Simulation summary

Crystal; Symmetry; System; Method; Remark; Result
argutite (germanium oxide); -; Tc replacing Ge (Tc_Ge), charge 0, spin 3/2, about D2h symmetry, nucleus: Ge with 6 O at 1.86 to 1.92 Å, 2.92 Å from the atom with the most spin, mean of 2 alike; DD-PBE0 on HSE06 geometries; -; "germanium-73 quadrupole coupling constant (QCC) -21.1 MHz; atomic spin population (Voronoi partitioning) 0.010 electrons"
alpha-aluminium oxide; R-3c; Ge–Ge complex (Ge_Al–Ge_Al), charge +1, spin 1/2, about C3 symmetry, nucleus: Ge with 3 O at 1.89 Å, part of the defect and with the most spin; HSE06; this charge is never the stable one; "germanium-73 quadrupole coupling constant (QCC) -21.3 MHz; η 0.00; atomic spin population (Voronoi partitioning) 0.407 electrons; s-projected spin magnetization within the atom's PAW sphere 0.408 electrons; PAW-sphere p spin population of the atom 0.023 electrons; d-orbital spin population in the atom's PAW sphere 0.001 electrons"